With the filling of voids (r2SCAN+rVV10), we obtain for chalcopyrite AgInS₂ (element: H) a H atoms taken up per formula unit of 4.